Q: What does r2SCAN give for an O atom (bonded to 2 In, 1 Ga and 1 Zn at 1.81 to 2.31 Å) in amorphous 1:3:2 indium-gallium-zinc oxide (defect-free, melt-quenched sample 3) (remark: such values missed their lab check; a learned potential made the glass; the sign means little, as η is near 1)?
A: The nuclear quadrupole coupling constant C_Q of ¹⁷O is 3.14 MHz and the EFG asymmetry parameter η is 0.98.

Q: What does HSE06 on r2SCAN geometries give for an O atom (bonded to 1 In and 2 Ga; 2.97 Å from the defect) at an O vacancy holding one H (charge +1; as H on metal; the missing O was bonded to 1 In, 1 Ga and 2 Zn; nearest metals Zn at 1.7 Å, Zn at 1.9 Å, Ga at 2.2 Å, In at 2.5 Å and Zn at 3.1 Å) in amorphous InGaZnO4 of low density (4.75 g/cm³) (remark: such values missed their lab check; a learned potential made the glass)?
A: The nuclear quadrupole coupling constant C_Q of ¹⁷O is 6.46 MHz.

Q: What does LAK on r2SCAN geometries give for an O atom (bonded to 2 Ga and 2 Zn; 2.81 Å from the defect) at interstitial H (charge -1; as H on metal; nearest metals Ga at 1.6 Å, Zn at 1.9 Å, Zn at 2.6 Å, Ga at 2.7 Å and Ga at 3.1 Å) in amorphous 1:3:6 indium-gallium-zinc oxide (remark: such values missed their lab check; a learned potential made the glass; usually not the lowest form at this charge)?
A: The nuclear quadrupole coupling constant C_Q of ¹⁷O is 1.29 MHz.

Q: What does HSE06 on r2SCAN geometries give for an O atom (bonded to 4 In at 2.08 to 2.50 Å) in amorphous ternary oxide containing indium and zinc in a mole ratio of 5 to 1 (defect-free, melt-quenched sample 1) (remark: such values missed their lab check; a learned potential made the glass)?
A: The nuclear quadrupole coupling constant C_Q of ¹⁷O is 3.01 MHz.

Task: estimate the LAK on r2SCAN geometries result for an O atom (bonded to 4 Zn; 3.68 Å from the defect) at interstitial H (charge +1; as a hydroxyl; nearest metals Zn at 2.4 Å, In at 2.5 Å, Zn at 2.6 Å, In at 2.7 Å and Zn at 2.7 Å) in amorphous ternary oxide containing indium and zinc in a mole ratio of 1 to 1 (remark: such values missed their lab check; a learned potential made the glass; includes a lasting rearrangement of the glass).
Answer: nuclear quadrupole coupling constant C_Q of ¹⁷O 2.38 MHz

Task: estimate the r2SCAN result for an O atom (bonded to 1 In and 3 Zn; 3.14 Å from the defect) at interstitial H (charge +1; as a hydroxyl; nearest metals In at 2.6 Å, In at 2.8 Å, Ga at 2.8 Å, In at 2.9 Å and Ga at 3.1 Å) in amorphous 2:1:1 indium-gallium-zinc oxide (remark: such values missed their lab check; a learned potential made the glass).
Answer: nuclear quadrupole coupling constant C_Q of ¹⁷O -3.31 MHz and EFG asymmetry parameter η 0.81

Task: estimate the HSE06 on r2SCAN geometries result for an O atom (bonded to 2 In and 1 Ga at 1.80 to 2.16 Å) in amorphous 10:1:1 indium-gallium-zinc oxide (defect-free, melt-quenched sample 4) (remark: such values missed their lab check; a learned potential made the glass).
Answer: nuclear quadrupole coupling constant C_Q of ¹⁷O 5.05 MHz

Q: What does HSE06 on r2SCAN geometries give for an O atom (bonded to 1 In and 2 Ga at 1.82 to 2.20 Å) in amorphous In-Ga-Zn oxide (In:Ga:Zn = 2:3:1) (defect-free, quenched sample 1) (remark: such values missed their lab check; a learned potential made the glass)?
A: The nuclear quadrupole coupling constant C_Q of ¹⁷O is 4.94 MHz.

Q: What does LAK on r2SCAN geometries give for an O atom (bonded to 1 In, 2 Ga and 1 Zn; 3.60 Å from the defect) at an O vacancy holding one H (charge +1; as H on metal; the missing O was bonded to 2 In and 1 Ga; nearest metals In at 2.0 Å, In at 2.2 Å, Ga at 2.9 Å, In at 3.3 Å and In at 3.9 Å) in amorphous 4:1:1 indium-gallium-zinc oxide (remark: such values missed their lab check; a learned potential made the glass; includes a lasting rearrangement of the glass)?
A: The nuclear quadrupole coupling constant C_Q of ¹⁷O is 4.27 MHz.

Q: What does LAK on r2SCAN geometries give for an O atom (bonded to 4 Ga; 3.14 Å from the defect) at interstitial H (charge -1; as a hydroxyl; nearest metals Ga at 2.6 Å, Ga at 2.6 Å, Ga at 2.8 Å, Ga at 2.8 Å and Ga at 2.9 Å) in amorphous form of Ga2O3 (remark: such values missed their lab check; a learned potential made the glass; metals trap two of the electrons, and in HSE06 such forms are almost never as stable as charge +1)?
A: The nuclear quadrupole coupling constant C_Q of ¹⁷O is 2.63 MHz.

Task: estimate the HSE06 on r2SCAN geometries result for an O atom (bonded to 1 In and 3 Zn at 2.00 to 2.11 Å) in amorphous 4:2:3 indium-gallium-zinc oxide (defect-free, melt-quenched sample 4) (remark: such values missed their lab check; a learned potential made the glass).
Answer: nuclear quadrupole coupling constant C_Q of ¹⁷O -3.46 MHz

Q: What does HSE06 on r2SCAN geometries give for an O atom (bonded to 1 In, 1 Ga and 1 Zn; 3.83 Å from the defect) at interstitial H (charge -1; as a hydroxyl; nearest metals Zn at 2.4 Å, Zn at 2.6 Å, In at 2.7 Å, In at 2.7 Å and Zn at 2.8 Å) in amorphous 2:1:3 indium-gallium-zinc oxide (remark: such values missed their lab check; a learned potential made the glass; it may ionize in a larger cell; metals trap two of the electrons, and in HSE06 such forms are almost never as stable as charge +1; includes a lasting rearrangement of the glass)?
A: The nuclear quadrupole coupling constant C_Q of ¹⁷O is 4.70 MHz.